Formula, Functional, Remark, log10 of the rate constant in s⁻¹ for crossing the barrier through the sheet from the landing site at 25 °C, log10 of the rate constant in s⁻¹ for crossing the barrier through the sheet from the landing site at 400 °C
one Se atom on free-standing graphene with a single C vacancy whose 3 rim atoms are replaced by N, transition-state theory on RPBE-D3(0) on r2SCAN+rVV10 geometries, "not checked against measurements; bonds of the sheet break open; the atom probably desorbs more easily than it passes; rough, by a factor of ten or more; no tunnelling", -46.8, -14.0